Simulation summary

We ran r2SCAN+rVV10 on a CoAl (110)/BaO (001) (rock salt type) stack and found that its equilibrium interface separation d$_{eq}$ is 2.61 Å. When a TiAl (101)/BaO-ended BaTiO$_3$ (001) (cubic perovskite type) stack is calculated with r2SCAN+rVV10 (remark: the interface didn't stay intact), the equilibrium interface separation d$_{eq}$ is 2.48 Å.